DFT results

r2SCAN+rVV10 run on short-circuited capacitor of tetragonal P4mm PbZr0.5Ti0.5O3(001) with Ir-terminated IrAl(001) electrodes, 16 cation planes thick, ending in (Zr,Ti)O2 below and PbO above, ordered alloy, CsCl-type IrAl strained to fit the film, abrupt single-domain model, polarized toward the top interface (remark: not checked against measurements; the electrode is strained by up to 5.7%) finished: zero-field polarization Pz of the local structure in the middle of the film = 84.7 μC/cm², εzz at the film center (relative to bulk at the same in-plane lattice) = 0.1 %
r2SCAN+rVV10 run on a 3-atom Fe cluster on α-cristobalite SiO2(101) with 4.9 single silanols per nm², lowest flat-lying form (remark: may include a change of the surface itself) finished: shortest Fe-Fe bond length in the cluster = 2.19 Å, shortest bond length to surface O = 2.09 Å, total Bader charge of the cluster = 0.21 e, cluster-projected net spin moment, Hirshfeld scheme = 9.7 Bohr magnetons, cluster–substrate binding energy excluding the relaxation of the detached cluster (positive = bound) = 1.35 eV
HSE run on wurtzite GaN in P63mc, Mn on Ga's site next to a vacancy of N, in its lowest form at each charge (remark: not checked against measurements) finished: (+1/0) charge transition level above the VBM at -1.5% hydrostatic volume change = 0.857 eV, (+1/0) charge transition level above the VBM at +1.5% hydrostatic volume change = 0.835 eV, Fermi level above EV at which the stable charge state changes between +1 and 0, with -2% biaxial strain in the (001) plane = 0.648 eV, Fermi level above EV at which the stable charge state changes between +1 and 0, with +2% biaxial strain in the (001) plane = 0.894 eV, Fermi level above EV at which the stable charge state changes between +1 and 0, for the lowest-energy defect orientation at -1% strain under uniaxial stress along [100] = 0.778 eV, Fermi level above EV at which the stable charge state changes between +1 and 0, for the lowest-energy defect orientation at +1% strain under uniaxial stress along [100] = 0.850 eV
ωB97M-V//ωB97X-D3(BJ) run on gaseous BMe2(NC4H8), name: dimethyl(pyrrolidino)borane (remark: not checked against measurements) finished: adiabatic ionization energy = 8.17 eV